When the (100) facet of intermetallic Pt2PdNi6 (space group P4_2/mnm) (11.5 Å film) is calculated with PBEsol, the E_vac − E_F is 4.88 eV.